Simulation summary

[r2SCAN meta-GGA] HfO2 [Pca21], F on O's site, in its lowest form at each charge (remark: not checked against measurements): lowest principal value of the elastic dipole (positive if it expands the crystal) (charge -1, Fermi level at the valence band top) = -1.3 eV, middle principal value of the elastic dipole (positive if it expands the crystal) (charge -1, Fermi level at the valence band top) = 4.5 eV, highest principal value of the elastic dipole (positive if it expands the crystal) (charge -1, Fermi level at the valence band top) = 15.5 eV
[r2SCAN+rVV10] low-cristobalite SiO₂(101) carrying 4.9 single silanol (≡Si–OH) sites per nm², etch step (*CH2)SiF2(CH3) + H2O(g) → *CH3 + SiF2(CH3)(OH)(g) (H2O breaking the last Si-C back bond), periodic slab with a lateral area of 1.63 nm²: zero-point correction to the activation barrier (from the adsorbed state) = -0.11 eV, zero-point correction to the transition-state energy (relative to the separated reactants) = 0.00 eV, zero-point correction to the adsorption energy before reaction = 0.11 eV, zero-point correction to the reaction energy (from the separated reactants to the separated products) = 0.05 eV
[harmonic transition-state theory on RPBE//rev-vdW-DF2] reaction cyclo[CCCHCHCH]* → CCHCHCHC* on Mo/Si-terminated tetragonal MoSi2(110) (remark: a much lower path may exist): log10 of the forward rate constant in s⁻¹ (200 °C) = -1.7, log10 of the forward rate constant in s⁻¹ (300 °C) = 1.2, log10 of the forward rate constant in s⁻¹ (400 °C) = 3.3, log10 of the backward rate constant in s⁻¹ (300 °C) = 3.7
[r2SCAN + Landauer transport] N at the Σ7 (0001) twist grain boundary in hcp Ru, interstitial, 0.75 solute atoms per nm² (remark: this method missed its lab check on pure metals' clean boundaries; the solute changed the boundary's structure; may not be converged): specific resistance added to the clean boundary's = -0.029 fΩ m², specific resistance = 0.598 fΩ m², mean electron reflection probability = 50.2 %, Landauer conductance per area = 0.8395 ×10¹⁵ S/m²
[ωB97X-D3(BJ)] gaseous Mg(NCO)2, name: bis(isocyanato)magnesium: zero-point energy = 0.734 eV, lowest harmonic wavenumber = 29 cm-1, highest harmonic wavenumber = 2363 cm-1
[transition-state theory on r2SCAN-D4//PBE0-D3(BJ)] gas-phase reaction Ti(NMe2)4 + H2 → TiH(NMe2)3 + HNMe2 (remark: not checked against measurements): log10 of the rate per molecule in s⁻¹ under 100 Pa of the co-reactant (200 °C) = -8.4, log10 of the rate per molecule in s⁻¹ under 100 Pa of the co-reactant (300 °C) = -6.3, log10 of the rate per molecule in s⁻¹ under 100 Pa of the co-reactant (400 °C) = -4.9
[rev-vdW-DF2] cyclo[CH₂CH₂CH₂CH₂CH₂] on the Si termination of PtSi(011) (axis setting b < a < c) (remark: this method missed its lab check): adsorption energy (negative if bound) = -0.43 eV, formation energy (against CH4(g) and H2(g)) = 3.03 eV
[scalar-relativistic LDA] two-atom system of uncharged Nb and In in free space, b = 0 trajectory on the lowest electronic state found, as a function of relative translational energy (remark: not checked against measurements): distance of closest approach (at 1000 eV) = 0.696 Å, distance of closest approach (at 3000 eV) = 0.4936 Å
[rev-vdW-DF2] OH(ads) on NiSi(111) with Ni/Si termination: net Bader charge on the adsorbate = -0.81 e, work function change on adsorption (one adsorbate per 1.16 nm²) = -0.10 eV, highest harmonic wavenumber of the adsorbate = 3694 cm-1
[LAK on r2SCAN geometries] InGaZnO₄ in the amorphous phase, H atom (of a hydroxyl; nearest O at 0.994 and 1.64 Å; its O has Zn at 2.00 Å (which has 5 O), Zn at 2.07 Å (4 O), In at 2.16 Å (6 O)) at interstitial H (charge +1; as a hydroxyl; nearest metals Zn at 2.3 Å, Zn at 2.4 Å, Zn at 2.5 Å, In at 2.5 Å and In at 2.7 Å) (remark: such values missed their lab check, which had only other elements; a learned potential made the glass): quadrupole coupling C_Q of ²H = 0.197 MHz, field-gradient asymmetry η = 0.04
[DD-PBE0 on HSE06 geometries] bixbyite In₂O₃ [Ia-3], Ge_In–Fᵢ complex, charge +1, spin 1/2, on the In site with 6 O at a mean 2.18 Å, about C1 symmetry, nucleus: In with 6 O at 2.12 to 2.31 Å, 4.45 Å from the atom with the most spin (remark: a lower, rearranged state exists): quadrupole coupling eQVzz/h of ¹¹⁵In = 177 MHz, net spin on the atom (in its Voronoi cell) = 0.002 electrons
[ωB97M-V//ωB97X-D3(BJ)] gaseous AlEtCl, name: chloro(ethyl)aluminium: Al 3s share of the orbital emptied by vertical ionization = 33 %, Al 3p share of the orbital emptied by vertical ionization = 31 %, C 2p share of the orbital emptied by vertical ionization = 15 %, Cl 3p share of the orbital emptied by vertical ionization = 9 %, share of the orbital emptied by vertical ionization that lies outside the free atoms' occupied shells = 7 %, root-mean-square radius of the orbital emptied by vertical ionization = 1.9 Å
[RPBE] GaAs [F-43m], fully relaxed (001)[100] shear deformation (remark: the same calculation in r2SCAN missed its lab check): ideal shear strength (first peak of the true stress) = 10.2 GPa
[r2SCAN molecular dynamics] bare (100) face of Si with tilted dimers in p(2×2) periodicity, one impact of a neutral 15 eV Ar atom, impact along the surface normal, target point offset 0.1 Å from the highest Si, initial lateral distances 0.10 Å to top Si and 1.82 Å to subsurface Si (1.4 Å deep), substrate temperature 0 K, depths referenced to the highest host atom, positive inward (remark: one trajectory, not a mean): kinetic energy of the projectile (at 74.3 fs) = 0.28 eV, kinetic energy of the projectile (at 114.9 fs) = 0.24 eV, kinetic energy of the projectile (at 198.9 fs) = 0.54 eV, kinetic energy of the projectile (at 267.9 fs) = 0.78 eV, kinetic energy of the projectile (at 366.9 fs) = 0.82 eV, kinetic energy of the projectile (at 432.9 fs) = 0.80 eV
[HSE06-D3//r2SCAN+rVV10] SiCl₄ adsorbed on the clean p(2×2) Si₀.₅Ge₀.₅(100) surface with buckled dimers, coverage 0.82 per nm², reacted: split into SiCl3 (on Ge) and Cl (on Si), 1 Si-Cl bond opened (remark: the same calculation in r2SCAN+rVV10 missed its lab check; one random arrangement of the alloy; other products may be lower): reactive adsorption energy from the gas (negative if exothermic) = -2.48 eV
[r2SCAN ΔSCF on r2SCAN+rVV10 geometries] bare Ir(111), N atom (bonded to N, and to Ir of the surface) of intact adsorbed N2, coverage 0.98 per nm² (remark: not checked against measurements): core-level N 1s binding-energy shift (relative to N bonded to N in gaseous N2, after adding the adsorbate-free surface's work function) = -3.66 eV, initial-state part of the N 1s shift (relative to N bonded to N in gaseous N2, after adding the adsorbate-free surface's work function) = 1.69 eV, final-state (screening) part of the N 1s shift (relative to N bonded to N in gaseous N2, after adding the adsorbate-free surface's work function) = -5.35 eV